Ag2 Ga1 In1 Se4(1 0 0) (I-4, tetragonal), film 9.0 angstroms in thickness | GGA-PBEsol | electron affinity: 5.01 eV
Au4 In3 Sn1 (Pmm2, orthorhombic), Ag substitutional on Au (Ag_Au) (next to 2 Au, 3 In and 4 Sn), 12.5% Ag substitution | GGA-PBE | cell parameter a: 3.730 Å | lattice constant b: 4.445 Å | c lattice constant: 10.65 Å | average of the 9 shortest interatomic distances from the doping site: 2.972 Å | volume change per atom: -0.214 %
ordered AlP0.2As0.8(1 0 0) (Imm2, orthorhombic), film 8.0 angstroms in thickness | GGA-PBE | electron affinity: 4.18 eV
Ba1 Ga1 Mg14 (Amm2, orthorhombic), Sn substitutional on Mg (Sn_Mg) (site 2 of 7), 7.14% Sn substitution | SCAN | D(E) averaged from about 0.4 eV below to about 0.4 eV above EF: 0.452 states/eV per atom
MgCdZnO3 (Cm) | BLYP (remark: doubtful: it includes the strain energy of another functional's geometry) | formation energy from the elements: -1.96 eV atom⁻¹
Ge6 Si5 Sn1 (Pmm2, orthorhombic), Bi substitutional on Ge (Bi_Ge) (site 4 of 4), 1/12 substitution | GFN1-xTB (tight binding) | theoretical electronic gap between occupied and empty levels: 0.000 eV
zinc-blende gallium arsenide(1 1 0), film 8.1 angstroms in thickness | HSE06@PBE | theoretical minimum direct band gap: 1.699 eV [measured: bulk GaAs (zincblende, F-43m): band gap 1.42 eV (298 K)]
Ru2 Si2 Y1(1 0 0) (I4/mmm, tetragonal), film 8.3 angstroms in thickness | GGA-PBE | D(E) averaged from about 0.2 eV below to about 0.2 eV above EF: 0.700 states/eV per atom
Al4 Mg1 Se8 Zn1 (F-43m, cubic) | GGA-PBEsol | theoretical density: 4.568 g/cm³ | average nearest-neighbor distance: 2.507 Å | cell parameter a: 10.64 Å | mean bond length at the Zn site for 4-fold coordination: 2.474 Å | mean bond length at the Mg site for 4-fold coordination: 2.513 Å
Mo1 Nb1 Si8 W2 (P2/m, monoclinic), neutral vacant Si site (Va_Si) (next to 2 Mo, 5 Si and 3 W), 24-atom cell, μi = μi(pure element) | LDA | formation energy E_f: 3.25 eV
GaSe, neutral Ga vacancy in a sheet, 32-atom cell | HSE (remark: doubtful) | electron affinity: 5.72 eV
ordered TiSi0.5Ge0.5 (C2/m, monoclinic), neutral vacant Ge site (Va_Ge), +2.4% biaxial epitaxial strain on (001) (ordered-phase indexing), 36-atom simulation cell | r²SCAN | D(E) averaged from about 0.4 eV below to about 0.4 eV above EF: 0.606 states/eV per atom
Al1 In1 P1 Sb1 (R3m, rhombohedral) | SevenNet-l3i5 (machine-learned potential) | atomic volume: 28.5 A^3/atom
Cu1 Ni2 Sn1(0 0 1) (Cmcm, orthorhombic), film 8.6 angstroms in thickness | GGA-PBE | D(E) averaged from about 0.2 eV below to about 0.2 eV above EF: 0.604 states/eV per atom
Ge6 Hf2 Ni7 Zr2 (Fmmm, orthorhombic) | r²SCAN | D(E) averaged from about 0.4 eV below to about 0.4 eV above EF: 0.726 states/eV per atom
ScYSi2O7 (C2) | WC | conduction-band effective mass: 1.83 mₑ
Al1 Bi2 In3 Sb2 (Fmm2, orthorhombic) | PBE+D3(BJ) | mean bond length at the Al site for 12-fold coordination: 3.402 Å
SnGe3Te4 (Cm), (010) surface, 4.2 Å film | GGA-PBEsol | electron affinity: 4.02 eV
1T-TiSe2 (P-3m1) | r²SCAN+D3(BJ) | cell parameter a: 3.535 Å | c lattice constant: 6.035 Å | theoretical density: 5.233 g/cm³ | average nearest-neighbor distance: 2.546 Å | average interlayer spacing: 6.035 Å [measured: a = 3.541, c = 5.986 Å (CdI2 type), density 5.26 g/cm³ (hexagonal)]
wurtzite aluminum arsenide(11-20) (P6_3mc, hexagonal), film 6.0 angstroms in thickness | GGA-PBEsol | average nearest-neighbor distance: 2.434 Å | separation of the film's two opposite outermost atomic planes: 4.441 Å | shortest interatomic distance: 2.410 Å
rutile titanium dioxide(1 0 0), film 9.3 angstroms in thickness | SevenNet-l3i5 (machine-learned potential) | specific surface energy: 0.62 J m⁻² [measured: TiO2 (rutile, P42/mnm): mean surface energy 2.2 J/m² (calorimetry)]
yttrium niobate (YNbO4) (P2/c, monoclinic), (0 0 1)-oriented surface, film 10.5 angstroms in thickness | AM05 | E_vac − E_VBM: 6.93 eV
Ag1 Cr1 P2 Se6 (C2, monoclinic), two-dimensional structure, 2 ML | rev-vdW-DF2 | average nearest-neighbor distance: 2.326 Å | z_max − z_min of the atomic positions: 10.09 Å | average interlayer spacing: 6.690 Å
C2 Ta1 V1(11-20) (R-3m, rhombohedral), film 6.2 angstroms in thickness | GGA-PBEsol | D(E) averaged from about 0.2 eV below to about 0.2 eV above EF: 0.582 states/eV per atom
CuAl5 (P2/m) | PET-MAD-S 1.6 (machine-learned potential) | bulk modulus: 94 GPa
ordered Ge0.1Si0.9 (R3m, rhombohedral), Ga substitutional on Si (Ga_Si) (site 5 of 9), 1/36 substitution | r²SCAN | substitutional energy: 0.68 eV
tantalum pentoxide (Ta2O5) (Pmmn, orthorhombic), (0 1 0)-oriented surface, film 19.5 angstroms in thickness | GGA-PBEsol | electron affinity: 4.75 eV [measured: Ta2O5 (phase not stated): electron affinity 3.3 eV]
As2 Ga4 In1 P3 (Cm, monoclinic) | PET-OMAD-S (machine-learned potential) | Debye temperature ΘD from the average sound velocity: 329.1 K
As2 Ga3 In1 Sb2 (Pm, monoclinic), neutral vacant As site (Va_As) (next to 3 Ga and 1 In), 32-atom cell, μi = μi(pure element) | MACE-MPA-0 (machine-learned potential) | formation energy E_f: 1.38 eV
Sn3GeO8 (Pmmm), neutral H interstitial, 24-atom cell, from the pure elements | r²SCAN | formation energy E_f: 0.94 eV
ordered Ga0.25Al0.75P (Cc, monoclinic) | GGA-PBEsol | formation energy from the elements: -0.53 eV atom⁻¹
ordered AlSb0.4As0.6 (Cm, monoclinic) | GGA-PBEsol | theoretical density: 3.957 g/cm³ | average nearest-neighbor distance: 2.500 Å | cell parameter a: 13.78 Å | lattice constant b: 4.155 Å | c lattice constant: 10.17 Å | interaxial angle β in the conventional cell: 119.6 deg